Computed values

When TlCu₄Se₃ (space group P4/mmm) (temperature: 300) is calculated with PET-MAD, anharmonic (SCPH), static frequency at 300 K, on a structure that the potential relaxed and DFT didn't, the static SCPH frequency of the lowest zone-center optical mode at 300 K using an MLIP is 26 cm-1.